DFT results

When FeTiSiO5 (Cc) is calculated with r2SCAN+U, the volume is 11.4 Å³ per atom.

We ran r2SCAN+U on FeInHf2O6 (P-1) and found that its volume is 14.7 Å³ per atom.

When AgSc2O2(PO4) (P21) is calculated with r2SCAN+rVV10, the volume is 11.7 Å³ per atom.

We ran r²SCAN on WFe2 (P63/mmc) and found that its volume is 12.9 Å³ per atom.

We ran r²SCAN on Y2Cr2C3 (C2/m) and found that its volume is 13.8 Å³ per atom.

We ran r2SCAN+rVV10 on HfTaMoSe6 (C2) and found that its volume is 23.2 Å³ per atom.

When Cs2CuO3 (Cmcm) is calculated with r²SCAN, the volume is 22.2 Å³ per atom.

We ran r²SCAN on BaMgO2 (P3121) and found that its volume is 17.0 Å³ per atom.

When Cu3RuO5 (P2/m) is calculated with r²SCAN, the volume is 10.9 Å³ per atom.

When BiGa3O6 (Pna21) is calculated with r2SCAN+rVV10, the volume is 12.6 Å³ per atom.

When GeW2S6 (Pm) is calculated with r2SCAN+rVV10, the volume is 20.0 Å³ per atom.

When NiFeAl2S5 (C2/m) is calculated with r2SCAN+rVV10, the volume is 18.5 Å³ per atom.

We ran HSEsol on LiBa2Sr2AlMo2O12 (I41/amd) and found that its volume is 12.0 Å³ per atom.

When Sr2RuIO6 (P-1) is calculated with r²SCAN, the volume is 15.5 Å³ per atom.

We ran r2SCAN+rVV10 on Y3Ni16P4Se14 (P-3) (nonmagnetic calculation) and found that its volume is 18.7 Å³ per atom.

We ran r²SCAN on LuFe6Ga6 (Immm) and found that its volume is 14.0 Å³ per atom.